Simulation summary

* Cr4AlB6 (Cmmm), In substituting for Al, 1 in 4: HSE06 DOS within ~0.4 eV of E$_{F}$ 0.241 states/eV per atom
* InAs (indium arsenide) (P4$_{2}$/mnm), neutral H in an interstitial position, In-rich limit, 32-atom supercell: PET-OMAD-S (machine-learned potential) E$_{f}$ 0.70 eV
* Pd6Ag2B (Fm-3m), (111) surface, 18.5 Å film: WC (remark: doubtful) DOS within ~0.2 eV of E$_{F}$ 0.521 states/eV per atom
* Rh$_{2}$Ge (rhodium germanide) (Pnma), (100)-oriented surface, slab thickness = 10.8 Å: HISS (remark: doubtful: it includes the strain energy of another functional's geometry) surface energy per unit area 2.06 J m⁻²
* Y$_{4}$Ag$_{2}$ZnAl intermetallic (R$\bar{3}$m), (10$\bar{1}$0)-oriented surface, slab thickness = 4.4 Å: HSE06 DOS within ~0.2 eV of E$_{F}$ 0.745 states/eV per atom
* Cu2PS4 (I-42m), Sb substituting for P, 1 in 8: r2SCAN DOS within ~0.4 eV of E$_{F}$ 0.694 states/eV per atom
* Cs$_{4}$RuO$_{4}$ (cesium ruthenium oxide) (C2/m), (010)-oriented surface, slab thickness = 9.9 Å: HSE06 mean nearest-neighbour (NN) spacing 2.290 angstrom, geometric slab thickness excluding atomic radii 9.074 angstrom, smallest interatomic separation 1.802 angstrom
* NbV$_{2}$Cr$_{21}$ intermetallic (C2/m): MACE-MPA-0 (machine-learned potential) mean atomic volume 12.2 Å³ per atom
* Ni$_{2}$CuAl$_{5}$ intermetallic (R3m): MACE-MPA-0 (machine-learned potential) formation energy per atom -0.16 eV/atom
* Ti$_{2}$Pd$_{2}$Ag intermetallic (P4/mbm), (100)-oriented surface, slab thickness = 3.7 Å: r2SCAN electron work function 4.06 eV
* ordered Sn$_{0.5}$GeSi$_{1.5}$N$_{4}$ (Pm), neutral vacancy on the N sublattice (site 6 of 8), 28-atom supercell, elemental reference states: PBEsol E$_{f}$ 3.13 eV
* stannite-type Cu$_{2}$CdSiTe$_{4}$, Sb dopant on a Cd site, 1-in-4 replacement: r2SCAN unit-cell parameter a 6.245 angstrom, cell length c 11.68 angstrom, average distance from the dopant site to its 4 nearest neighbors 2.986 angstrom, ΔV/V (per-atom volumes) 1.666 %
* Zn$_{2}$SiO$_{4}$ (I$\bar{4}$2m): HSE06 (remark: doubtful: it includes the strain energy of another functional's geometry) formation energy per atom -2.18 eV/atom [experiment: Zn2SiO4 (R-3): formation enthalpy -2.4233 eV/atom (298 K)]
* Mg4In3Ga (P4/mmm), (110) surface, 4.5 Å film: HSE06 computed E$_{g}$ 0.00 eV
* Cu3Si (Pm-3m), (111) surface, 6.2 Å film: HSE06 (remark: doubtful) electron work function 4.82 eV
* La2CuZn4Ga3 (P-4m2): HSE06 DOS within ~0.4 eV of E$_{F}$ 0.377 states/eV per atom